First-principles data

* SnC3Si6 (space group Cm): HSE06 hybrid DFT calculated band gap 0.00 eV